DFT results

* amorphous Al2O3 with 7.2 OH per 100 Å² of surface, reaction WF6 → WF5* + F* at a full inhibitor layer of bis(dimethylamino)dimethylsilane (bound by SiMe2(NMe2)2 + H* → SiC4H12N* + C2H7N; 1.8 per nm²), surface cell area 1.11 nm²: rev-vdW-DF2//r²SCAN+rVV10 (remark: not checked against measurements; from a constrained structure, not a true saddle; one patch of a glass that a learned potential made; other bonds change too; the slab has a lower form; the top may be a constrained point on the way into the layer) ΔE_TS (vs. separated reactants) -0.04 eV, increase in TS energy caused by the inhibitor, relative to the uninhibited surface, each at its best site 1.06 eV
* bridged organosilica glass (SiCOH) with 25% CH2 and 75% O bridges (simulated as Si32C16O48H32), reaction Si-C + H2O → Si-OH + H-C of one molecule with one Si-C bond, for one representative 1.86 Å Si–C bond, attacked Si coordinated by 3 O and 1 C, leaving C by 2 H and 2 Si, at 106°, 109° and 117° to the breaking bond: PBE0-D3(BJ) on r²SCAN+rVV10 geometries (remark: barely checked against measurements; the glass is a bond-switching model; probably about 0.2 eV too low, to judge by coupled cluster on molecules) saddle-point energy (isolated molecule + pristine glass taken as zero) 1.99 eV, reaction barrier measured from the molecule's most stable state beside the bond 2.37 eV
* amorphous Si3N4 with 4.3×10¹⁴ cm⁻² NH2 and 4.3×10¹⁴ cm⁻² NH, reaction [C5H7O2]* + HfCp2Me2 → Me* + [C5H7O2]Hf(C5H5)2Me (HfCp2Me2 = bis(cyclopentadienyl)dimethylhafnium) at a full inhibitor layer of acetylacetone (enol) (bound by Hacac + NH2* → C5H7O2* + NH3; 3.4 per nm²), surface cell area 1.16 nm²: HSE06-D3(BJ)//r²SCAN+rVV10 (remark: not checked against measurements; from a constrained structure, not a true saddle; its edge-sharing tetrahedra may be unusually reactive; one patch of a glass that a learned potential made; the slab has a lower form) ΔE_TS (vs. separated reactants) 4.50 eV, activation barrier relative to the adsorbed state 5.27 eV
* clean (110) surface of tungsten, reaction Hf(NMe2)4 → C8H23HfN4* + H* (by C-H scission; Hf(NMe2)4 = tetrakis(dimethylamido)hafnium) at a full inhibitor layer of (dimethylamino)trimethylsilane (bound by SiMe3(NMe2) → SiC5H14N* + ½ H2; 2.0 per nm²), less one molecule per cell,, surface cell area 1.48 nm²: optB88-vdW//r²SCAN+rVV10 (remark: not checked against measurements; an unconfirmed saddle) ΔE_TS (vs. separated reactants) -1.52 eV, activation barrier relative to the adsorbed state 0.34 eV, increase in TS energy caused by the inhibitor, relative to the uninhibited surface, each at its best site 1.40 eV
* clean (0001) surface of ruthenium, reaction Hf(NMe2)4 → C8H23HfN4* + H* (by C-H scission; Hf(NMe2)4 = tetrakis(dimethylamido)hafnium) at a full inhibitor layer of butanal (bound by butanal → C4H7O* + ½ H2; 3.8 per nm²), less one molecule per cell,, surface cell area 1.57 nm²: rev-vdW-DF2//r²SCAN+rVV10 (remark: not checked against measurements) ΔE_TS (vs. separated reactants) -0.14 eV, activation barrier relative to the adsorbed state 0.41 eV, increase in TS energy caused by the inhibitor, relative to the uninhibited surface, each at its best site 2.69 eV, adsorbed-product state energy with respect to the isolated reactants -0.68 eV
* amorphous SiO2 with 4.1 OH per 100 Å² of surface, reaction O-H* + Ti(NMe2)4 → O-Ti(NMe2)3* + HNMe2 (Ti(NMe2)4 = tetrakis(dimethylamido)titanium), surface cell area 1.45 nm²: HSE06-D3(BJ)//r²SCAN+rVV10 (remark: r2SCAN+rVV10 missed its lab check on barriers; a higher saddle may lie on the way; an unconfirmed saddle; one patch of a glass that a learned potential made; the saddle may be that of another motion; the slab has a lower form) ΔE_TS (vs. separated reactants) -1.33 eV, highest barrier measured from an on-path minimum 0.04 eV
* bare TiN(100), reaction [C4H9S]* + Ru(EtCp)(dmpd) → dmpd* + [C4H9S]Ru(EtCp) (Ru(EtCp)(dmpd) = (2,4-dimethylpentadienyl)(ethylcyclopentadienyl)ruthenium) at a full inhibitor layer of butanethiol (bound by BuSH → C4H9S* + ½ H2; 5.6 per nm²), 1.78 nm² cell: r²SCAN+rVV10 (remark: not checked against measurements; from a constrained structure, not a true saddle; the reference layer relaxed to a lower form) ΔE_TS (vs. separated reactants) 8.04 eV, activation barrier relative to the adsorbed state 8.50 eV
* amorphous HfO2 with 6.7 OH per nm², reaction [C4H9S]* + Hf(MeCp)2Me(OMe) → Me* + [C4H9S]Hf(MeCp)2(OMe) (Hf(MeCp)2Me(OMe) = methoxo(methyl)bis(methylcyclopentadienyl)hafnium) at a full inhibitor layer of butanethiol (bound by BuSH + OH* → C4H9S* + H2O; 3.3 per nm²), less one molecule per cell,, 1.19 nm² cell: HSE06-D3(BJ)//r²SCAN+rVV10 (remark: not checked against measurements; one patch of a glass that a learned potential made) ΔE_TS (vs. separated reactants) 0.43 eV, activation barrier relative to the adsorbed state 1.44 eV, adsorbed-product state energy with respect to the isolated reactants 0.37 eV, net reaction energy with reactants and products at infinite separation 1.72 eV
* H-terminated Si(100)-(2×1), one H per surface dimer atom, reaction Si-H* + Ru(EtCp)2 → Si-Ru(EtCp)* + EtCpH (Ru(EtCp)2 = bis(ethylcyclopentadienyl)ruthenium) at a full inhibitor layer of butylphosphonic acid (bound by BuPO3H2 + H* → PC4H10O3* + H2; 5.1 per nm²), surface cell area 1.18 nm²: HSE06-D3(BJ)//r²SCAN+rVV10 (remark: not checked against measurements; a surface atom is drawn up, over an unknown barrier; from a constrained structure, not a true saddle; its electronic state is in doubt; other bonds change too) ΔE_TS (vs. separated reactants) 6.17 eV, activation barrier relative to the adsorbed state 6.78 eV
* bare Cu(111), reaction SiH3(NiPr2) → SiH2(NiPr2)* + H* (SiH3(NiPr2) = (diisopropylamino)silane) at a full inhibitor layer of butanethiol (bound by BuSH → C4H9S* + ½ H2; 6.1 per nm²), less one molecule per cell,, 1.48 nm² cell: optB88-vdW//r²SCAN+rVV10 (remark: not checked against measurements) ΔE_TS (vs. separated reactants) 1.83 eV, activation barrier relative to the adsorbed state 2.57 eV, adsorbed-product state energy with respect to the isolated reactants 1.35 eV
* borosilicate glass with four B to 15 Si (modelled as Si30B8O72), reaction B-O + NH3 → B-NH2 + H-O of one molecule with one B-O bond, at one 1.36 Å bond picked as typical, with the attacked B bonded to 3 O, and the leaving O to 1 B and 1 Si at an angle of 125° to the bond: r²SCAN on r²SCAN+rVV10 geometries (remark: barely checked against measurements; the glass is a bond-switching model; probably about 0.2 eV too low, to judge by coupled cluster on molecules) saddle-point energy (isolated molecule + pristine glass taken as zero) 1.01 eV, reaction barrier measured from the molecule's most stable state beside the bond 1.69 eV
* amorphous WO3 with 4.1 × 10¹⁴ OH/cm² (model of W native oxide), reaction O-H* + Ru(tmm)(CO)3 → O-Ru(CO)3(tmm·H)* (Ru(tmm)(CO)3 = tricarbonyl(trimethylenemethane)ruthenium) at a full inhibitor layer of butylphosphonic acid (bound by BuPO3H2 + OH* → PC4H10O3* + H2O; 1.4 per nm²), less one molecule per cell,, surface cell area 1.46 nm²: rev-vdW-DF2//r²SCAN+rVV10 (remark: not checked against measurements; from a constrained structure, not a true saddle; one patch of a glass that a learned potential made) ΔE_TS (vs. separated reactants) 0.13 eV, activation barrier relative to the adsorbed state 0.76 eV, increase in TS energy caused by the inhibitor, relative to the uninhibited surface, each at its best site -0.22 eV